DFT results

crystal, space group, method, remark, result
stillwellite-type PbBPO₅, -, mBEEF, -, direction-averaged hole mass m_h (harmonic mean) 2.163 m_0
KBa₂O₆I, R-3, GAM, -, direction-averaged hole mass m_h (harmonic mean) 2.733 m_0; median of the energy distribution of optical transitions 8.706 eV
SrZrP2O8, P-3m1, LDA+U, doubtful, direction-averaged hole mass m_h (harmonic mean) 2.232 m_0
AuTaF₆, P4₂/mcm, HSE06 hybrid DFT, doubtful, direction-averaged hole mass m_h (harmonic mean) 2.686 m_0
FeSCl₇, P1, r²SCAN+D3(BJ), doubtful, direction-averaged hole mass m_h (harmonic mean) 2.513 m_0
HfTiO₄, P-42₁m, r2SCAN meta-GGA, -, direction-averaged hole mass m_h (harmonic mean) 2.222 m_0
MgPb₂Zn₃Te₆, P3m1, DFT (PBEsol), -, direction-averaged hole mass m_h (harmonic mean) 0.435 m_0
CH₈N₄O₄Te, P-1, r²SCAN+D3(BJ), -, direction-averaged hole mass m_h (harmonic mean) 2.614 m_0